First-principles data

Within PBEsol on HSE06 geometries, a pair made of a S substitutional on C and a vanadium substitutional on Si in 4H-silicon carbide (4H polytype, charge +2, spin 1/2, on the quasi-cubic site of C and the quasi-cubic site of Si, about Cs symmetry, nucleus: V with 4 C at 1.88 to 2.33 Å, 1 S at 2.38 Å and 1 Si at 2.61 Å, part of the defect and with the most spin) is found to have an atomic spin population (Voronoi partitioning) of 0.830 electrons.

W_Hf in polar orthorhombic hafnia (Pca2_1) (charge -3, spin 1/2, about C1 symmetry, nucleus: Hf with 7 O at 2.03 to 2.28 Å, 3.04 Å from the atom with the most spin) was studied in DD-PBE0 on HSE06 geometries (remark: the electron may be partly the host's own), where its atomic spin population (Voronoi partitioning) equals -0.002 electrons.

Within r2SCAN on HSE06 geometries, a nearest-neighbor C_O–Sc_Hf pair in ordered Hf0.5Zr0.5O2 (Pc) (polar orthorhombic phase, Hf and Zr in alternate (001) planes, charge 0, spin 1/2, on the O site with 2 Hf and 1 Zr at a mean 2.11 Å, about C1 symmetry, nucleus: C with 1 O at 1.39 Å, 1 Hf at 2.23 Å, 1 Sc at 2.26 Å and 2 Zr at 2.36 to 2.60 Å, part of the defect and with the most spin) (remark: this charge is never the stable one) is found to have an atomic spin population (Voronoi partitioning) of 0.598 electrons.

A nearest-neighbor Au_Si–Fe_i pair in diamond cubic silicon (Fd-3m) (charge +1, spin 1, about Cs symmetry, nucleus: Au with 4 Si at 2.33 to 2.49 Å and 1 Fe at 2.59 Å, part of the defect, 2.59 Å from the atom with the most spin) was studied in HSE06 hybrid DFT (remark: may be spin-contaminated), where its atomic spin population (Voronoi partitioning) equals -0.189 electrons, its s contribution to the site's PAW-sphere spin magnetisation equals 0.004 electrons, its local p-channel spin population (PAW-sphere projection) equals -0.079 electrons and its integrated d spin density inside the atomic PAW sphere equals -0.063 electrons.

A nearest-neighbor Ge_Al–Si_Al pair in alpha-aluminum oxide (R-3c) (charge +1, spin 1/2, about C1 symmetry, nucleus: Si with 6 O at 1.73 to 1.88 Å, part of the defect, 3.69 Å from the atom with the most spin) was studied in DD-PBE0 on HSE06 geometries (remark: this charge is never the stable one), where its atomic spin population (Voronoi partitioning) equals 0.004 electrons.

A nearest-neighbor As_N–F_N pair in hexagonal gallium(III) nitride (charge +1, spin 1/2, about C1 symmetry, nucleus: N with 4 Ga at 1.92 to 1.96 Å, 3.37 Å from the atom with the most spin, mean of 2 alike) was studied in r2SCAN on HSE06 geometries (remark: this charge is never the stable one), where its atomic spin population (Voronoi partitioning) equals 0.066 electrons.

Ag on Zn's site next to Na on Zn's site in wurtzite ZnO (P63mc) (charge -1, spin 1/2, about Cs symmetry, nucleus: Ag with 4 O at 2.02 to 2.26 Å, part of the defect and with the most spin) was studied in PBEsol on HSE06 geometries (remark: sensitive to the k-mesh), where its atomic spin population (Voronoi partitioning) equals 0.334 electrons.

Within PBEsol on HSE06 geometries, Ge on Si's site next to Sn on Si's site in alpha-quartz SiO2 (P3221) (charge -1, spin 1/2, about C1 symmetry, nucleus: Si with 4 O at 1.58 to 1.63 Å, 3.34 Å from the atom with the most spin) (remark: a lower, rearranged state exists) is found to have an atomic spin population (Voronoi partitioning) of 0.004 electrons.

Co_Ge in germanium-I (at the measured lattice, charge 0, spin 1/2, about C3v symmetry, nucleus: Ge with 1 Co at 2.35 Å and 3 Ge at 2.45 Å, 2.35 Å from the atom with the most spin) was studied in r2SCAN on HSE06 geometries (remark: may be spin-contaminated), where its atomic spin population (Voronoi partitioning) equals 0.033 electrons.

Within HSE06 hybrid DFT, Hf on Ga's site in zinc-blende GaP (F-43m) (charge 0, spin 1/2, about D2 symmetry, nucleus: Ga with 4 P at 2.35 to 2.37 Å, 3.92 Å from the atom with the most spin, mean of 4 alike) is found to have an atomic spin population (Voronoi partitioning) of 0.022 electrons, a s contribution to the site's PAW-sphere spin magnetisation of 0.014 electrons and a local p-channel spin population (PAW-sphere projection) of 0.011 electrons.

A nearest-neighbor Si_As–Zn_Ga pair in zinc-blende gallium(III) arsenide (F-43m) (charge -1, spin 1/2, about C3v symmetry, nucleus: Ga with 4 As at 2.45 to 2.46 Å, 6.18 Å from the atom with the most spin, mean of 3 alike) was studied in DD-PBE0 on HSE06 geometries, where its atomic spin population (Voronoi partitioning) equals 0.015 electrons.

Cr on Al's site in wurtzite AlN (P63mc) (charge +1, spin 1, about C3v symmetry, nucleus: Cr with 4 N at 1.86 to 1.89 Å, part of the defect and with the most spin) was studied in DD-PBE0 on HSE06 geometries, where its atomic spin population (Voronoi partitioning) equals 1.991 electrons.

Si on La's site next to Y on La's site in hexagonal La2O3 (P-3m1) (charge 0, spin 1/2, about Cs symmetry, nucleus: La with 7 O at 2.35 to 2.75 Å, 6.64 Å from the atom with the most spin, mean of 2 alike) was studied in DD-PBE0 on HSE06 geometries (remark: this charge is never the stable one), where its atomic spin population (Voronoi partitioning) equals 0.003 electrons.

A vacancy of In next to interstitial H in zinc-blende InP (F-43m) (charge -1, spin 1/2, about Cs symmetry, nucleus: In with 4 P at 2.54 to 2.57 Å, 2.56 Å from the atom with the most spin, mean of 2 alike) was studied in r2SCAN on HSE06 geometries, where its atomic spin population (Voronoi partitioning) equals 0.002 electrons.

Si on N's site next to Ti on Si's site in β-Si3N4 (P63/m) (charge +3, spin 1, on the N site with 3 Si at a mean 1.74 Å, about Cs symmetry, nucleus: Si with 4 N at 1.72 to 1.78 Å, 3.99 Å from the atom with the most spin, mean of 2 alike) was studied in HSE06 hybrid DFT, where its atomic spin population (Voronoi partitioning) equals 0.004 electrons, its s contribution to the site's PAW-sphere spin magnetisation equals 0.001 electrons and its local p-channel spin population (PAW-sphere projection) equals 0.002 electrons.

P_Si in zircon-type ZrSiO4 (charge -2, spin 1/2, about C1 symmetry, nucleus: P with 3 O at 1.65 to 1.83 Å and 1 Si at 2.45 Å, part of the defect and with the most spin) was studied in HSE06 hybrid DFT (remark: this charge is never the stable one), where its atomic spin population (Voronoi partitioning) equals 0.492 electrons, its s contribution to the site's PAW-sphere spin magnetisation equals 0.085 electrons, its local p-channel spin population (PAW-sphere projection) equals 0.249 electrons and its integrated d spin density inside the atomic PAW sphere equals 0.024 electrons.

Co on Sn's site in rutile SnO2 (P42/mnm) (charge 0, spin 1/2, about D2h symmetry, nucleus: Co with 6 O at 1.91 to 1.93 Å, part of the defect and with the most spin) was studied in DD-PBE0 on HSE06 geometries, where its atomic spin population (Voronoi partitioning) equals 1.151 electrons.

A nearest-neighbor C_O–N_O pair in monoclinic zirconium dioxide (P2_1/c) (charge 0, spin 1/2, on the O site with 4 Zr at a mean 2.21 Å and the O site with 3 Zr at a mean 2.09 Å, about C1 symmetry, nucleus: Zr with 6 O at 2.07 to 2.31 Å and 1 C at 2.41 Å, 3.69 Å from the atom with the most spin) was studied in PBEsol on HSE06 geometries (remark: this charge is never the stable one), where its atomic spin population (Voronoi partitioning) equals 0.074 electrons.

Cr_Si in sinoite (disilicon dinitride oxide) (charge +1, spin 1/2, about C1 symmetry, nucleus: Si with 1 O at 1.61 Å and 3 N at 1.70 to 1.77 Å, 3.0 Å from the atom with the most spin) was studied in r2SCAN on HSE06 geometries, where its atomic spin population (Voronoi partitioning) equals 0.009 electrons.

Ta_Ti in rutile titania (P4_2/mnm) (charge 0, spin 1/2, about C2v symmetry, nucleus: Ti with 6 O at 1.92 to 2.00 Å, 3.56 Å from the atom with the most spin, mean of 2 alike) was studied in r2SCAN on HSE06 geometries (remark: the defect's images may have set the spin's place), where its atomic spin population (Voronoi partitioning) equals 0.024 electrons.